Computed values

We ran r2SCAN on BN (F-43m) and found that its mean net atomic charge of B from Bader analysis is 2.26 e and its mean net atomic charge of N from Bader analysis is -2.26 e. When tetragonal rubidium tetrachloroplatinate (#123) is calculated with r2SCAN+rVV10, the mean net atomic charge of Rb from Bader analysis is 0.86 e, the mean net atomic charge of Pt from Bader analysis is 0.56 e and the mean net atomic charge of Cl from Bader analysis is -0.57 e. We ran r2SCAN+U on Sr2VMoO6 (Cmme) and found that its mean net atomic charge of Sr from Bader analysis is 1.63 e, its mean net atomic charge of V from Bader analysis is 2.18 e, its mean net atomic charge of Mo from Bader analysis is 2.38 e and its mean net atomic charge of O from Bader analysis is -1.30 e. We ran r2SCAN on hexagonal HfPd2Zn3 (#191) and found that its mean net atomic charge of Hf from Bader analysis is 1.67 e, its mean net atomic charge of Pd from Bader analysis is -0.94 e and its mean net atomic charge of Zn from Bader analysis is 0.07 e. When cubic AlCo4S8 (#216) is calculated with r2SCAN, the mean net atomic charge of Co from Bader analysis is 0.81 e, the mean net atomic charge of Al from Bader analysis is 2.32 e and the mean net atomic charge of S from Bader analysis is -0.69 e. We ran r2SCAN+U on monoclinic Mn2O7Sr4 (#14) and found that its mean net atomic charge of Sr from Bader analysis is 1.57 e, its mean net atomic charge of Mn from Bader analysis is 1.68 e and its mean net atomic charge of O from Bader analysis is -1.38 e. When monoclinic I7Rb4Y (#12) is calculated with r2SCAN+rVV10, the mean net atomic charge of Rb from Bader analysis is 0.84 e, the mean net atomic charge of Y from Bader analysis is 1.97 e and the mean net atomic charge of I from Bader analysis is -0.76 e. We ran r2SCAN on ScCo2Zn10 (Cmcm) and found that its mean net atomic charge of Sc from Bader analysis is 1.57 e, its mean net atomic charge of Co from Bader analysis is -0.37 e and its mean net atomic charge of Zn from Bader analysis is -0.08 e. When Li2Cu2ZrSe4 (C2/m) is calculated with r2SCAN, the mean net atomic charge of Li from Bader analysis is 0.90 e, the mean net atomic charge of Cu from Bader analysis is 0.36 e, the mean net atomic charge of Zr from Bader analysis is 2.00 e and the mean net atomic charge of Se from Bader analysis is -1.13 e. We ran r2SCAN+rVV10 on Sr6N3HI2 (P-3m1) and found that its mean net atomic charge of Sr from Bader analysis is 1.41 e, its mean net atomic charge of N from Bader analysis is -2.00 e, its mean net atomic charge of H from Bader analysis is -0.80 e and its mean net atomic charge of I from Bader analysis is -0.81 e. We ran r2SCAN on Rh3PtBi4 (P2/m) and found that its mean net atomic charge of Rh from Bader analysis is -0.45 e, its mean net atomic charge of Pt from Bader analysis is -0.74 e and its mean net atomic charge of Bi from Bader analysis is 0.52 e. We ran r2SCAN on tetragonal CaO8ThV2 (#119) and found that its mean net atomic charge of Ca from Bader analysis is 1.66 e, its mean net atomic charge of Th from Bader analysis is 2.87 e, its mean net atomic charge of V from Bader analysis is 2.26 e and its mean net atomic charge of O from Bader analysis is -1.13 e. We ran r2SCAN on orthorhombic CeS3Y (#62) and found that its mean net atomic charge of Ce from Bader analysis is 1.88 e, its mean net atomic charge of Y from Bader analysis is 2.03 e and its mean net atomic charge of S from Bader analysis is -1.31 e. We ran r2SCAN on tetragonal Nb4Sb4Ta (#87) and found that its mean net atomic charge of Ta from Bader analysis is 0.33 e, its mean net atomic charge of Nb from Bader analysis is 0.70 e and its mean net atomic charge of Sb from Bader analysis is -0.78 e. We ran r2SCAN+U on Gd2PuO6 (Immm) and found that its mean net atomic charge of Gd from Bader analysis is 2.19 e, its mean net atomic charge of Pu from Bader analysis is 2.70 e and its mean net atomic charge of O from Bader analysis is -1.18 e. We ran r2SCAN on monoclinic Hf3Pt4Zn2 (#12) and found that its mean net atomic charge of Hf from Bader analysis is 1.87 e, its mean net atomic charge of Pt from Bader analysis is -1.47 e and its mean net atomic charge of Zn from Bader analysis is 0.13 e. When monoclinic Ca2Ga2LaNi4 (#12) is calculated with r2SCAN, the mean net atomic charge of Ca from Bader analysis is 1.30 e, the mean net atomic charge of La from Bader analysis is 1.37 e, the mean net atomic charge of Ni from Bader analysis is -0.80 e and the mean net atomic charge of Ga from Bader analysis is -0.39 e. When rhombohedral HNbSeTe (#160) is calculated with r2SCAN+rVV10, the mean net atomic charge of Nb from Bader analysis is 1.55 e, the mean net atomic charge of H from Bader analysis is -0.46 e, the mean net atomic charge of Te from Bader analysis is -0.39 e and the mean net atomic charge of Se from Bader analysis is -0.70 e. When Ta3VFe2 (P4/mmm) is calculated with r2SCAN, the mean net atomic charge of Ta from Bader analysis is 0.45 e, the mean net atomic charge of V from Bader analysis is 0.33 e and the mean net atomic charge of Fe from Bader analysis is -0.83 e. When rhombohedral Li8O6Zr (#148) is calculated with r2SCAN, the mean net atomic charge of Li from Bader analysis is 0.88 e, the mean net atomic charge of Zr from Bader analysis is 2.59 e and the mean net atomic charge of O from Bader analysis is -1.60 e. When orthorhombic Ge3HoNi (#65) is calculated with r2SCAN, the mean net atomic charge of Ho from Bader analysis is 1.60 e, the mean net atomic charge of Ni from Bader analysis is -0.55 e and the mean net atomic charge of Ge from Bader analysis is -0.35 e. When Ti6C3ON2 (C2/m) is calculated with r2SCAN, the mean net atomic charge of Ti from Bader analysis is 1.81 e, the mean net atomic charge of C from Bader analysis is -1.94 e, the mean net atomic charge of O from Bader analysis is -1.44 e and the mean net atomic charge of N from Bader analysis is -1.79 e. We ran r2SCAN on tetragonal InSrY (#129) and found that its mean net atomic charge of Sr from Bader analysis is 1.28 e, its mean net atomic charge of Y from Bader analysis is 1.35 e and its mean net atomic charge of In from Bader analysis is -2.63 e. We ran r2SCAN+U+rVV10 on rhombohedral Br6Cl2Mn3Na2 (#166) and found that its mean net atomic charge of Na from Bader analysis is 0.88 e, its mean net atomic charge of Mn from Bader analysis is 1.40 e, its mean net atomic charge of Br from Bader analysis is -0.74 e and its mean net atomic charge of Cl from Bader analysis is -0.75 e. When orthorhombic AgCaGa4 (#63) is calculated with r2SCAN, the mean net atomic charge of Ca from Bader analysis is 1.37 e, the mean net atomic charge of Ag from Bader analysis is -0.66 e and the mean net atomic charge of Ga from Bader analysis is -0.18 e. When LaMn6As4 (P-6m2) is calculated with r2SCAN, the mean net atomic charge of La from Bader analysis is 1.49 e, the mean net atomic charge of Mn from Bader analysis is 0.66 e and the mean net atomic charge of As from Bader analysis is -1.36 e. When Ca2Ag4InGa3 (P-4m2) is calculated with r2SCAN, the mean net atomic charge of Ca from Bader analysis is 1.44 e, the mean net atomic charge of Ag from Bader analysis is -0.67 e, the mean net atomic charge of In from Bader analysis is 0.12 e and the mean net atomic charge of Ga from Bader analysis is -0.11 e. When Ca3Mo2Si4O14 (C2/c) is calculated with r2SCAN+U, the mean net atomic charge of Ca from Bader analysis is 1.65 e, the mean net atomic charge of Mo from Bader analysis is 1.95 e, the mean net atomic charge of Si from Bader analysis is 3.31 e and the mean net atomic charge of O from Bader analysis is -1.58 e. We ran r2SCAN on Cr2Pd9Cu (P4/mmm) and found that its mean net atomic charge of Cr from Bader analysis is 1.03 e, its mean net atomic charge of Pd from Bader analysis is -0.26 e and its mean net atomic charge of Cu from Bader analysis is 0.30 e. We ran r2SCAN on TiNbSn2Sb2 (P4mm) and found that its mean net atomic charge of Ti from Bader analysis is 1.25 e, its mean net atomic charge of Nb from Bader analysis is 0.89 e, its mean net atomic charge of Sn from Bader analysis is -0.37 e and its mean net atomic charge of Sb from Bader analysis is -0.70 e. When rhombohedral CuMnSTe (#160) is calculated with r2SCAN, the mean net atomic charge of Cu from Bader analysis is 0.32 e, the mean net atomic charge of Mn from Bader analysis is 1.17 e, the mean net atomic charge of Te from Bader analysis is -0.37 e and the mean net atomic charge of S from Bader analysis is -1.12 e. When monoclinic AgCl8K4Rb3 (#12) is calculated with r2SCAN+rVV10, the mean net atomic charge of Rb from Bader analysis is 0.84 e, the mean net atomic charge of K from Bader analysis is 0.85 e, the mean net atomic charge of Ag from Bader analysis is 0.63 e and the mean net atomic charge of Cl from Bader analysis is -0.82 e.